Computed values

HfO2(-111) (monoclinic, hydroxylated, 2.3 terminal OH nm⁻² + 2.3 bridging OH nm⁻²), surface Hf atom (bonded to 7 O; 1.9 Å below the adsorbate-free surface's top heavy atom) beside reacted F2 (split into 2 × F (on Hf)), θ = 0.76 nm⁻²; r2SCAN+rVV10 (remark: other products may be lower); shortest Hf–O bond length: 1.98 angstrom; longest Hf–O bond: 2.29 angstrom